Simulation summary

r2SCAN gives cubic ZrC (Fm-3m, #225) (in shear on (111) along [11-2], other stresses relaxed) a length of the most stretched Zr–C bond at 0% shear strain of 2.356 Å, a length of the most stretched Zr–C bond at 1.4% shear strain of 2.364 Å, a length of the most stretched Zr–C bond at 3.5% shear strain of 2.376 Å, a length of the most stretched Zr–C bond at 7% shear strain of 2.399 Å, a length of the most stretched Zr–C bond at 10.5% shear strain of 2.423 Å and a length of the most stretched Zr–C bond at 14% shear strain of 2.450 Å.